Computed values

[r2SCAN+rVV10 on rescaled r2SCAN geometries] AlN2Ti (I4_1/amd), bromine at an interstitial site, Br takes a site of N and pushes that atom out, under 1 bar each of HBr and H2, if no compound forms (remark: not checked against measurements; the small cell strains the interstitial, raising its energy): log10 of the solubility in Br atoms per host atom (100 °C) = -146.8, log10 of the solubility in Br atoms per host atom (400 °C) = -83.8, log10 of the solubility in Br atoms per host atom (800 °C) = -54.5